Relaxed structures from a DFT study of interstitial H near the interface of HfO2 on Ga-terminated GaAs(001)

They can include metastable forms and reference structures, such as a clean host or a free molecule. Learned potentials proposed many of the starting structures, and made any amorphous part.

A periodic cell (As40Ga48H3Hf38O87, charge -1), relaxed in r2SCAN:
216
Lattice="11.3358 0 0 0 11.3358 0 0.2078 -0.655 27.7449" pbc="T T T"
Ga 8.312 0.378 0.237
Ga 5.523 8.324 0.245
Ga 3.365 10.864 0.205
Ga 5.908 2.683 0.434
Ga 11.063 3.063 0.383
Ga 2.516 5.542 0.457
Ga 0.404 8.17 0.575
Ga 8.683 5.591 0.766
As 7.215 9.783 1.519
As 4.33 1.298 1.646
As 9.944 1.381 1.748
As 4.214 6.875 1.733
As 1.659 9.845 1.747
As 1.355 4.065 1.899
As 7.154 4.155 1.926
As 10.127 7.044 2.001
Ga 5.812 11.191 3.033
Ga 0.175 -0.016 3.136
Ga 2.86 2.605 3.209
Ga 5.701 5.601 3.228
Ga 2.903 8.345 3.21
Ga 8.592 8.523 3.178
Ga 8.592 2.728 3.285
Ga 0.106 5.554 3.391
As 4.414 9.772 4.47
As 7.156 1.262 4.594
As 4.297 4.124 4.574
As 7.185 7.019 4.581
As 10.05 9.896 4.564
As 1.615 1.155 4.703
As 9.997 4.118 4.713
As 1.545 6.987 4.721
Ga 8.621 -0.087 6.033
Ga 0.158 2.645 5.979
Ga 5.764 2.747 5.984
Ga 8.559 5.578 6.037
Ga 0.053 8.428 6.027
Ga 5.752 8.425 6.012
Ga 2.956 5.533 6.083
Ga 3.342 10.793 6.423
As 1.489 4.12 7.43
As 9.978 6.998 7.433
H 4.294 9.829 7.357
As 7.185 9.835 7.419
As 10.017 1.339 7.465
As 4.378 1.403 7.451
As 7.159 4.154 7.469
As 4.36 6.981 7.466
As 1.402 9.792 7.527
Ga 5.756 -0.074 8.829
Ga 2.944 2.771 8.844
Ga 0.074 5.555 8.806
Ga 8.561 8.418 8.836
Ga 11.368 -0.085 8.923
Ga 8.597 2.734 8.891
Ga 5.749 5.578 8.902
Ga 2.911 8.402 8.881
As 1.567 1.335 10.253
As 7.179 1.295 10.309
As 4.331 4.152 10.317
As 10.019 4.187 10.29
As 1.496 6.893 10.262
As 7.168 7.034 10.305
As 4.367 9.846 10.284
As 9.915 9.813 10.303
Ga 0.203 2.793 11.632
Ga 11.346 8.305 11.573
Ga 2.972 -0.064 11.698
Ga 5.775 2.732 11.696
Ga 8.598 5.625 11.697
Ga 5.758 8.465 11.749
Ga 8.479 -0.164 11.799
Ga 2.883 5.517 11.758
As 10.099 1.347 12.912
As 1.499 9.701 12.854
As 7.17 4.231 13.118
As 4.327 7.005 13.07
As 4.382 1.372 13.183
As 9.953 7.013 13.175
As 1.512 4.098 13.272
As 7.051 9.797 13.363
Ga 11.174 10.88 14.071
Ga 8.599 2.644 14.239
Ga 2.764 8.303 14.393
Ga 5.571 5.491 14.489
Ga 0.262 5.823 14.492
Ga 5.998 0.317 14.707
Ga 3.263 2.978 14.654
Ga 8.691 8.499 14.706
O 7.57 1.291 14.912
O 9.821 9.949 14.958
O 1.621 6.98 15.073
O 4.29 4.386 15.326
H 3.302 9.268 15.485
O 0.595 -0.157 15.74
O 9.051 2.977 16.037
O 3.133 2.002 16.177
O 5.935 6.085 16.206
O 11.112 5.424 16.268
O 8.206 7.806 16.393
O 5.843 0.793 16.524
O 10.872 8.09 16.504
O 5.464 9.094 16.831
Hf 1.684 0.893 17.038
Hf 7.846 1.458 17.008
Hf 10.493 10.169 16.953
O 0.77 2.739 17.145
Hf 1.371 6.975 17.132
O 8.778 -0.197 17.203
O 3.44 7.238 17.162
O 3.358 -0.239 17.269
Hf 10.413 3.81 17.284
Hf 4.225 5.242 17.272
Hf 6.4 7.575 17.507
O 2.193 5.116 17.624
O 1.642 8.966 17.762
Hf 9.703 7.33 17.92
Hf 3.736 9.236 17.857
Hf 4.58 1.403 17.996
O 11.388 0.264 18.191
O 4.078 3.473 18.287
O 9.246 5.305 18.301
O 6.587 2.041 18.604
O 9.199 2.319 18.552
O 5.329 6.081 18.727
O 10.292 9.154 18.756
Hf 1.974 3.538 18.864
O 0.188 6.917 18.878
O 7.895 7.821 18.932
O 2.477 1.525 18.976
O 11.266 3.869 19.192
O 4.954 0.057 19.395
O 5.009 8.489 19.353
Hf 0.874 8.961 19.667
Hf 10.59 1.123 19.841
O 2.536 7.332 20.045
O 2.728 10.064 20.009
Hf 9.622 4.709 20.19
Hf 7.659 2.124 20.3
O 8.822 0.445 20.423
O 2.283 4.594 20.572
Hf 4.511 6.759 20.555
O 0.217 10.734 20.659
O 7.714 4.12 20.839
Hf 4.877 10.004 20.812
Hf 7.922 8.053 20.878
O 0.801 1.875 21.041
Hf 2.321 0.437 21.112
O 9.726 2.744 21.073
O 9.269 6.542 21.095
O 5.037 4.757 21.302
O 6.768 9.694 21.33
O 6.436 6.81 21.359
O 11.153 5.084 21.537
Hf 1.444 6.387 21.487
O 0.452 8.177 21.518
O 9.251 9.402 21.637
O 3.502 2.178 21.693
O 6.749 1.175 21.822
O 4.372 8.346 21.97
O 4.128 -0.092 22.186
Hf 3.4 4.061 22.228
Hf 8.08 -0.368 22.29
Hf 11.261 3.119 22.446
Hf 6.68 4.956 22.439
O 3.225 6.215 22.425
Hf 11.077 9.867 22.627
O 1.618 10.764 22.735
O 9.912 0.202 23.15
Hf 10.04 6.313 23.09
O 1.636 3.889 23.211
O 7.979 6.272 23.331
Hf 4.713 1.466 23.387
O 9.906 4.241 23.536
O 0.689 6.425 23.52
O 6.366 3.066 23.568
O 10.118 8.323 23.733
Hf 4.159 7.644 23.86
O 0.345 1.974 24.019
O 5.561 5.65 24.048
O 7.682 10.282 24.108
O 3.912 3.419 24.187
O 4.358 9.769 24.439
O 2.989 1.12 24.502
O 2.294 8.304 24.525
O 6.052 8.01 24.559
Hf 2.425 10.393 24.686
O 5.898 0.716 24.831
O 11.509 10.237 24.769
Hf 1.925 2.928 25.079
Hf 10.565 0.718 25.152
O 3.341 6.137 25.231
O 9.141 2.161 25.297
Hf 7.13 2.36 25.33
O 9.632 6.283 25.28
Hf 7.401 6.538 25.293
Hf 6.172 9.864 25.306
Hf 1.394 6.579 25.417
O 7.761 4.4 25.506
Hf 9.857 4.252 25.569
O 0.613 4.576 25.567
Hf 9.9 8.806 25.629
Hf 4.75 4.708 25.693
O 7.997 8.351 26.123
O 0.515 1.807 26.455
O 11.425 7.925 26.545
O 9.583 10.685 26.466
O 5.729 3.074 26.637
O 3.09 3.878 26.645
O 2.485 10.629 26.601
O 5.856 6.243 26.686
O 7.306 0.93 27.193
O 5.088 9.264 27.162
H 8.236 5.916 27.473
O 1.763 6.298 27.511
O 10.03 3.739 27.568

A periodic cell (As40Ga48H3Hf38O87, charge -1), relaxed in r2SCAN:
216
Lattice="11.3358 0 0 0 11.3358 0 0.2078 -0.655 27.7449" pbc="T T T"
Ga 8.306 0.371 0.236
Ga 5.514 8.318 0.248
Ga 3.365 10.873 0.2
Ga 5.916 2.682 0.438
Ga 11.077 3.064 0.376
Ga 2.517 5.555 0.463
Ga 0.399 8.166 0.577
Ga 8.678 5.588 0.762
As 7.199 9.772 1.521
As 4.325 1.302 1.646
As 9.951 1.381 1.732
As 4.215 6.88 1.751
As 1.674 9.831 1.75
As 1.358 4.069 1.899
As 7.143 4.171 1.927
As 10.119 7.041 2
Ga 5.783 11.17 3.031
Ga 0.128 11.251 3.088
Ga 2.977 2.737 3.213
Ga 2.91 8.342 3.239
Ga 8.593 8.529 3.178
Ga 8.592 2.736 3.258
Ga 5.636 5.546 3.273
Ga 0.102 5.554 3.389
As 7.196 1.208 4.502
As 7.151 7.033 4.548
As 1.504 1.305 4.561
As 4.365 9.809 4.561
As 10.069 9.866 4.59
As 4.442 4.007 4.716
As 9.974 4.132 4.713
As 1.557 6.962 4.721
Ga 2.895 -0.139 5.98
Ga 8.607 -0.083 6.022
Ga 0.112 2.698 6.048
Ga 3.007 5.488 6.015
Ga 8.546 5.629 6.026
Ga 0.1 8.414 6.035
Ga 5.762 8.409 6.019
Ga 6.184 2.305 6.431
As 4.247 1.268 7.443
H 7.167 1.384 7.383
As 1.514 4.145 7.43
As 9.992 7.013 7.433
As 7.17 9.823 7.42
As 10.027 1.315 7.472
As 7.185 4.26 7.516
As 4.34 6.994 7.455
As 1.501 9.816 7.478
Ga 5.745 -0.083 8.828
Ga 2.929 2.749 8.838
Ga 0.068 5.55 8.807
Ga 8.556 8.412 8.836
Ga 0.086 -0.094 8.903
Ga 8.583 2.742 8.87
Ga 5.742 5.634 8.921
Ga 2.925 8.394 8.895
As 1.487 6.907 10.248
As 1.567 1.337 10.272
As 7.159 1.302 10.297
As 4.334 4.147 10.293
As 10.031 4.174 10.298
As 7.178 7.046 10.33
As 4.376 9.824 10.297
As 9.926 9.822 10.277
Ga 0.204 2.798 11.648
Ga 11.338 8.317 11.57
Ga 2.976 -0.073 11.697
Ga 5.769 2.734 11.698
Ga 2.888 5.515 11.737
Ga 8.612 5.615 11.697
Ga 8.473 -0.161 11.778
Ga 5.763 8.457 11.769
As 10.09 1.345 12.907
As 1.496 9.702 12.856
As 7.172 4.231 13.116
As 4.326 6.993 13.07
As 4.379 1.37 13.184
As 9.955 7.016 13.174
As 1.521 4.107 13.271
As 7.054 9.802 13.364
Ga 11.169 10.883 14.07
Ga 8.597 2.644 14.239
Ga 2.765 8.299 14.389
Ga 5.573 5.486 14.492
Ga 0.263 5.827 14.491
Ga 5.998 0.319 14.708
Ga 3.263 2.978 14.656
Ga 8.691 8.499 14.706
O 7.568 1.293 14.915
O 9.821 9.949 14.959
O 1.621 6.981 15.074
O 4.296 4.378 15.331
H 3.31 9.266 15.474
O 0.592 -0.152 15.739
O 9.051 2.977 16.037
O 3.131 2.001 16.178
O 5.934 6.087 16.207
O 11.113 5.423 16.266
O 8.205 7.807 16.393
O 5.842 0.793 16.525
O 10.871 8.09 16.505
O 5.462 9.096 16.833
Hf 1.683 0.893 17.039
Hf 7.845 1.459 17.01
Hf 10.492 10.17 16.953
O 0.769 2.739 17.146
Hf 1.37 6.976 17.133
O 8.777 -0.196 17.204
O 3.439 7.24 17.163
O 3.357 -0.24 17.271
Hf 10.413 3.811 17.283
Hf 4.225 5.242 17.274
Hf 6.398 7.576 17.508
O 2.193 5.116 17.625
O 1.641 8.967 17.762
Hf 9.702 7.331 17.922
Hf 3.735 9.236 17.86
Hf 4.578 1.403 17.998
O 11.387 0.263 18.192
O 4.077 3.473 18.289
O 9.245 5.306 18.301
O 6.585 2.043 18.605
O 9.198 2.32 18.553
O 5.328 6.082 18.728
O 10.29 9.155 18.757
Hf 1.973 3.538 18.865
O 0.186 6.918 18.878
O 7.893 7.821 18.933
O 2.476 1.525 18.978
O 11.264 3.871 19.193
O 4.952 0.058 19.398
O 5.008 8.489 19.355
Hf 0.872 8.962 19.667
Hf 10.588 1.123 19.842
O 2.535 7.331 20.046
O 2.727 10.064 20.009
Hf 9.62 4.709 20.19
Hf 7.657 2.124 20.301
O 8.821 0.445 20.423
O 2.282 4.593 20.574
Hf 4.51 6.759 20.557
O 0.216 10.735 20.659
O 7.713 4.12 20.841
Hf 4.875 10.005 20.814
Hf 7.92 8.052 20.88
O 0.8 1.875 21.04
Hf 2.319 0.437 21.112
O 9.725 2.744 21.074
O 9.267 6.542 21.096
O 5.035 4.757 21.304
O 6.767 9.694 21.331
O 6.435 6.809 21.361
O 11.15 5.084 21.537
Hf 1.443 6.387 21.488
O 0.451 8.177 21.518
O 9.25 9.402 21.637
O 3.5 2.177 21.696
O 6.748 1.175 21.823
O 4.371 8.346 21.971
O 4.126 -0.093 22.188
Hf 3.399 4.061 22.23
Hf 8.079 -0.368 22.289
Hf 11.259 3.119 22.446
Hf 6.678 4.955 22.442
O 3.224 6.215 22.426
Hf 11.075 9.866 22.627
O 1.615 10.765 22.736
Hf 10.039 6.312 23.09
O 9.91 0.202 23.15
O 1.634 3.89 23.212
O 7.977 6.271 23.333
Hf 4.711 1.465 23.39
O 9.905 4.241 23.538
O 0.687 6.425 23.52
O 6.362 3.065 23.57
O 10.116 8.322 23.731
Hf 4.157 7.643 23.861
O 0.346 1.972 24.017
O 5.559 5.648 24.05
O 7.68 10.28 24.107
O 3.909 3.418 24.191
O 4.356 9.767 24.444
O 2.989 1.118 24.506
O 2.291 8.304 24.524
O 6.05 8.008 24.561
Hf 2.423 10.393 24.684
O 5.897 0.714 24.833
O 11.506 10.236 24.768
Hf 1.922 2.93 25.081
Hf 10.564 0.718 25.15
O 3.339 6.137 25.232
O 9.141 2.161 25.298
Hf 7.129 2.358 25.332
O 9.632 6.284 25.279
Hf 7.399 6.536 25.295
Hf 6.172 9.861 25.306
Hf 1.393 6.58 25.417
O 7.759 4.398 25.505
Hf 9.855 4.252 25.571
O 0.611 4.576 25.568
Hf 9.898 8.805 25.628
Hf 4.748 4.705 25.696
O 7.994 8.353 26.122
O 0.522 1.806 26.449
O 11.421 7.927 26.549
O 9.58 10.683 26.466
O 5.729 3.07 26.638
O 2.474 10.623 26.601
O 3.089 3.884 26.651
O 5.853 6.24 26.689
O 7.308 0.929 27.192
O 5.087 9.266 27.165
H 8.248 5.915 27.459
O 1.758 6.302 27.51
O 10.032 3.733 27.569

A periodic cell (As40Ga48H3Hf38O87, charge -1), relaxed in r2SCAN:
216
Lattice="11.3358 0 0 0 11.3358 0 0.2078 -0.655 27.7449" pbc="T T T"
Ga 8.327 0.382 0.242
Ga 5.516 8.314 0.246
Ga 3.361 10.865 0.204
Ga 11.067 3.037 0.381
Ga 5.933 2.709 0.452
Ga 2.508 5.531 0.463
Ga 0.39 8.151 0.583
Ga 8.676 5.572 0.769
As 7.204 9.77 1.512
As 4.345 1.293 1.635
As 4.199 6.878 1.739
As 1.668 9.819 1.747
As 9.94 1.392 1.762
As 1.341 4.06 1.908
As 7.176 4.145 1.963
As 10.114 7.031 2.014
Ga 5.766 11.129 3.034
Ga 0.133 -0.072 3.059
Ga 2.93 2.662 3.168
Ga 5.708 5.609 3.202
Ga 2.89 8.325 3.238
Ga 8.589 8.531 3.182
Ga 8.444 2.552 3.408
Ga 0.076 5.53 3.417
As 1.495 1.288 4.59
As 4.301 4.169 4.596
As 7.167 7.036 4.58
As 4.329 9.772 4.551
As 10.072 9.888 4.578
As 9.937 4.096 4.688
As 1.518 6.975 4.73
As 6.912 1.031 4.843
H 5.93 0.097 5.847
Ga 2.927 -0.142 5.997
Ga 0.094 2.73 6.036
Ga 8.566 5.591 6.035
Ga 0.084 8.436 6.045
Ga 5.748 8.421 6.017
Ga 8.663 -0.12 6.077
Ga 5.722 2.796 6.051
Ga 2.938 5.561 6.088
As 4.328 1.302 7.413
As 9.986 7.01 7.438
As 7.168 9.809 7.441
As 10.043 1.325 7.495
As 1.513 4.125 7.455
As 7.157 4.19 7.495
As 4.362 6.995 7.481
As 1.5 9.829 7.489
Ga 5.752 -0.092 8.827
Ga 2.958 2.719 8.837
Ga 0.071 5.557 8.805
Ga 8.551 8.4 8.849
Ga 0.088 -0.095 8.934
Ga 8.595 2.737 8.891
Ga 5.756 5.6 8.935
Ga 2.92 8.397 8.9
As 1.569 1.343 10.284
As 7.157 1.3 10.291
As 4.322 4.146 10.304
As 10.019 4.189 10.294
As 1.486 6.908 10.257
As 7.179 7.03 10.339
As 4.364 9.845 10.292
As 9.925 9.813 10.287
Ga 0.199 2.805 11.647
Ga 11.34 8.318 11.581
Ga 2.967 -0.063 11.712
Ga 5.766 2.743 11.695
Ga 2.883 5.517 11.747
Ga 8.606 5.615 11.719
Ga 8.474 -0.167 11.774
Ga 5.76 8.46 11.752
As 10.083 1.349 12.899
As 1.495 9.701 12.87
As 7.171 4.221 13.129
As 4.328 7 13.062
As 4.38 1.381 13.183
As 9.957 7.02 13.186
As 1.507 4.118 13.279
As 7.046 9.801 13.352
Ga 11.151 10.881 14.065
Ga 8.599 2.636 14.251
Ga 2.78 8.303 14.396
Ga 5.577 5.499 14.492
Ga 0.265 5.845 14.518
Ga 6.005 0.327 14.687
Ga 3.264 2.995 14.654
Ga 8.677 8.504 14.706
O 7.593 1.263 14.918
O 9.799 9.959 14.96
O 1.647 6.976 15.092
O 4.297 4.395 15.325
H 3.349 9.264 15.465
O 0.563 -0.135 15.732
O 9.038 2.976 16.051
O 3.124 2.03 16.181
O 5.94 6.1 16.206
O 11.087 5.449 16.285
O 8.213 7.813 16.395
O 5.823 0.833 16.491
O 10.903 8.117 16.503
O 5.488 9.124 16.854
Hf 1.655 0.916 17.02
Hf 7.827 1.456 17.021
Hf 10.475 10.182 16.956
O 0.766 2.766 17.128
O 3.322 -0.222 17.188
O 8.752 -0.197 17.218
Hf 1.416 7.01 17.151
O 3.483 7.262 17.199
Hf 10.403 3.823 17.287
Hf 4.233 5.249 17.277
Hf 6.39 7.581 17.526
O 2.201 5.131 17.632
O 1.683 8.985 17.787
Hf 9.722 7.326 17.899
Hf 3.78 9.317 17.901
Hf 4.552 1.382 17.965
O 11.368 0.287 18.185
O 4.076 3.468 18.282
O 9.252 5.309 18.313
O 6.547 1.977 18.638
O 9.164 2.331 18.568
O 5.351 6.046 18.736
O 10.296 9.156 18.75
Hf 1.983 3.542 18.859
O 0.203 6.931 18.875
O 7.912 7.804 18.927
O 2.478 1.517 18.962
O 4.921 -0.148 19.213
O 11.261 3.847 19.195
O 5.037 8.441 19.369
Hf 0.875 8.956 19.671
Hf 10.587 1.131 19.85
O 2.72 10.055 20.031
O 2.542 7.319 20.06
Hf 9.62 4.7 20.198
Hf 7.653 2.118 20.306
O 8.823 0.445 20.431
O 2.287 4.586 20.573
Hf 4.518 6.737 20.553
O 0.215 10.737 20.661
O 7.712 4.112 20.843
Hf 4.88 9.976 20.811
Hf 7.922 8.038 20.872
O 0.802 1.873 21.044
Hf 2.304 0.424 21.131
O 9.727 2.739 21.087
O 9.267 6.531 21.107
O 5.042 4.739 21.312
O 6.772 9.683 21.322
O 6.441 6.795 21.369
O 11.156 5.079 21.538
Hf 1.45 6.381 21.496
O 0.455 8.172 21.524
O 9.251 9.391 21.634
O 3.494 2.169 21.695
O 6.728 1.152 21.81
O 4.374 8.337 21.968
O 4.143 -0.086 22.149
Hf 3.401 4.05 22.234
Hf 8.079 -0.381 22.285
O 3.23 6.204 22.435
Hf 11.264 3.117 22.452
Hf 6.683 4.944 22.451
Hf 11.072 9.855 22.631
O 1.62 10.746 22.743
Hf 10.041 6.305 23.097
O 9.906 0.187 23.155
O 1.639 3.886 23.219
O 7.98 6.26 23.344
Hf 4.726 1.457 23.386
O 9.912 4.235 23.545
O 0.69 6.422 23.527
O 6.373 3.045 23.567
O 10.113 8.317 23.734
Hf 4.155 7.632 23.862
O 0.354 1.955 24.01
O 5.562 5.632 24.057
O 7.668 10.265 24.098
O 3.918 3.404 24.191
O 4.358 9.767 24.428
O 2.997 1.103 24.495
O 2.298 8.294 24.536
O 6.041 7.993 24.573
Hf 2.423 10.382 24.693
O 5.9 0.706 24.839
O 11.509 10.225 24.77
Hf 1.927 2.914 25.081
Hf 10.567 0.71 25.151
O 3.34 6.127 25.24
O 9.148 2.154 25.298
Hf 7.135 2.349 25.341
O 9.64 6.276 25.284
Hf 7.403 6.524 25.305
Hf 6.168 9.851 25.304
Hf 1.392 6.566 25.425
O 7.763 4.387 25.505
Hf 9.859 4.245 25.58
O 0.616 4.564 25.571
Hf 9.9 8.796 25.633
Hf 4.749 4.697 25.702
O 7.995 8.344 26.121
O 0.525 1.799 26.444
O 9.574 10.678 26.457
O 5.731 3.069 26.639
O 11.423 7.918 26.554
O 2.474 10.624 26.607
O 3.088 3.866 26.652
O 5.856 6.229 26.696
O 7.322 0.947 27.207
O 5.081 9.26 27.163
H 8.269 5.897 27.443
O 1.752 6.284 27.519
O 10.038 3.724 27.575

A periodic cell (As40Ga48H3Hf38O87, net moment 1 μB), relaxed in r2SCAN:
216
Lattice="11.3358 0 0 0 11.3358 0 0.2078 -0.655 27.7449" pbc="T T T"
Ga 8.338 0.365 0.215
Ga 5.541 8.308 0.23
Ga 3.375 10.854 0.19
Ga 5.925 2.676 0.425
Ga 11.076 3.05 0.371
Ga 2.524 5.51 0.422
Ga 0.416 8.156 0.572
Ga 8.698 5.577 0.767
As 7.277 9.766 1.471
As 4.355 1.273 1.651
As 4.233 6.807 1.684
As 9.951 1.372 1.752
As 1.687 9.824 1.762
As 1.361 4.061 1.898
As 7.172 4.136 1.93
As 10.145 7.029 2.006
Ga 5.91 11.18 2.971
Ga 0.129 11.246 3.104
Ga 2.929 2.656 3.172
Ga 5.713 5.58 3.219
Ga 2.918 8.245 3.152
Ga 8.612 8.514 3.168
Ga 8.598 2.715 3.295
Ga 0.117 5.55 3.401
As 4.691 9.487 4.242
As 1.441 1.343 4.607
As 7.15 1.256 4.603
As 4.311 4.131 4.606
As 7.213 6.991 4.568
As 10.041 9.882 4.597
As 9.975 4.14 4.718
As 1.551 6.991 4.733
H 3.651 10.462 5.192
Ga 8.606 -0.08 6.043
Ga 5.742 2.717 6.014
Ga 5.834 8.343 6.035
Ga 0.069 2.736 6.068
Ga 2.948 5.545 6.095
Ga 8.553 5.572 6.052
Ga 0.072 8.438 6.057
Ga 2.708 0.045 6.222
As 9.97 7.01 7.444
As 7.16 9.843 7.433
As 9.998 1.326 7.498
As 4.322 1.364 7.478
As 1.502 4.137 7.465
As 7.136 4.152 7.48
As 4.349 7.009 7.478
As 1.415 9.827 7.573
Ga 11.395 5.568 8.825
Ga 5.735 -0.081 8.861
Ga 8.576 2.743 8.91
Ga 2.949 2.78 8.893
Ga 5.741 5.593 8.922
Ga 2.909 8.409 8.924
Ga 8.546 8.421 8.857
Ga 11.349 -0.088 8.984
As 7.147 1.306 10.311
As 1.55 1.351 10.278
As 4.32 4.181 10.342
As 10.006 4.193 10.3
As 1.476 6.917 10.269
As 7.16 7.038 10.32
As 4.354 9.849 10.306
As 9.877 9.82 10.332
Ga 11.324 8.324 11.594
Ga 2.952 -0.049 11.719
Ga 5.753 2.746 11.715
Ga 0.184 2.806 11.657
Ga 8.588 5.627 11.713
Ga 8.439 -0.161 11.82
Ga 2.871 5.543 11.777
Ga 5.754 8.464 11.769
As 10.071 1.353 12.912
As 1.486 9.711 12.865
As 7.159 4.235 13.126
As 4.315 7.02 13.086
As 4.368 1.379 13.194
As 9.941 7.02 13.183
As 1.498 4.117 13.277
As 7.028 9.802 13.384
Ga 11.157 10.892 14.077
Ga 8.582 2.647 14.251
Ga 2.754 8.318 14.41
Ga 5.562 5.499 14.496
Ga 0.248 5.836 14.504
Ga 5.979 0.322 14.727
Ga 3.247 2.99 14.662
Ga 8.681 8.506 14.717
O 7.555 1.291 14.917
O 9.808 9.956 14.957
O 1.613 6.989 15.073
O 4.279 4.394 15.323
H 3.295 9.295 15.484
O 0.584 -0.15 15.739
O 9.04 2.979 16.042
O 3.124 2.003 16.174
O 5.928 6.092 16.208
O 11.102 5.428 16.272
O 8.197 7.809 16.394
O 5.835 0.796 16.537
O 10.863 8.094 16.502
O 5.453 9.102 16.835
Hf 1.679 0.893 17.039
Hf 7.84 1.459 17.018
Hf 10.485 10.172 16.959
O 0.765 2.74 17.142
Hf 1.366 6.98 17.136
O 8.769 -0.198 17.206
O 3.435 7.246 17.16
O 3.356 -0.235 17.276
Hf 10.407 3.808 17.287
Hf 4.22 5.248 17.275
Hf 6.39 7.584 17.512
O 2.188 5.119 17.62
O 1.635 8.972 17.761
Hf 9.698 7.329 17.92
Hf 3.727 9.241 17.87
Hf 4.573 1.408 18.011
O 11.384 0.265 18.193
O 4.074 3.477 18.285
O 9.244 5.305 18.303
O 6.583 2.042 18.612
O 9.196 2.319 18.556
O 5.325 6.085 18.727
O 10.286 9.153 18.758
Hf 1.97 3.541 18.858
O 0.185 6.92 18.877
O 7.892 7.822 18.931
O 2.473 1.529 18.975
O 11.264 3.868 19.193
O 4.943 0.072 19.417
O 5.014 8.492 19.355
Hf 0.869 8.96 19.667
Hf 10.591 1.122 19.846
O 2.541 7.329 20.043
O 2.73 10.058 20.004
Hf 9.624 4.709 20.19
Hf 7.657 2.124 20.305
O 8.821 0.447 20.427
O 2.283 4.591 20.569
Hf 4.515 6.76 20.556
O 0.219 10.732 20.659
O 7.718 4.12 20.837
Hf 4.883 10.002 20.818
Hf 7.927 8.054 20.877
O 0.806 1.87 21.042
Hf 2.329 0.433 21.108
O 9.73 2.744 21.077
O 9.274 6.543 21.093
O 5.043 4.756 21.297
O 6.773 9.694 21.335
O 6.441 6.812 21.361
O 11.158 5.085 21.537
Hf 1.454 6.386 21.487
O 0.455 8.172 21.519
O 9.256 9.402 21.637
O 3.514 2.17 21.686
O 6.745 1.173 21.831
O 4.375 8.346 21.974
O 4.13 -0.102 22.196
Hf 3.406 4.054 22.214
Hf 8.086 -0.369 22.288
Hf 11.269 3.12 22.441
Hf 6.686 4.958 22.43
O 3.235 6.21 22.425
Hf 11.084 9.862 22.624
O 1.625 10.76 22.733
O 9.921 0.2 23.147
Hf 10.05 6.312 23.084
O 1.647 3.887 23.209
O 7.991 6.265 23.328
Hf 4.732 1.461 23.377
O 9.917 4.241 23.54
O 0.699 6.423 23.522
O 6.385 3.073 23.57
O 10.123 8.318 23.73
Hf 4.173 7.638 23.86
O 0.355 1.972 24.013
O 5.571 5.652 24.046
O 7.696 10.283 24.111
O 3.929 3.413 24.175
O 4.371 9.764 24.45
O 3.001 1.114 24.501
O 2.31 8.297 24.527
O 6.068 8.01 24.554
Hf 2.437 10.389 24.677
O 5.912 0.718 24.831
O 11.52 10.227 24.764
Hf 10.575 0.712 25.136
Hf 1.94 2.914 25.064
O 3.354 6.125 25.239
O 9.155 2.159 25.303
Hf 7.146 2.363 25.322
O 9.643 6.284 25.286
Hf 7.415 6.537 25.283
Hf 6.19 9.862 25.302
Hf 1.407 6.571 25.412
O 7.775 4.401 25.515
Hf 9.874 4.251 25.567
O 0.625 4.572 25.572
Hf 9.916 8.796 25.626
Hf 4.765 4.698 25.679
O 8.008 8.351 26.122
O 0.528 1.796 26.453
O 9.607 10.681 26.458
O 5.745 3.067 26.64
O 3.101 3.847 26.628
O 11.441 7.919 26.552
O 2.484 10.618 26.602
O 5.874 6.239 26.678
O 7.318 0.915 27.2
O 5.1 9.257 27.175
H 8.242 5.913 27.497
O 1.777 6.288 27.517
O 10.045 3.728 27.576
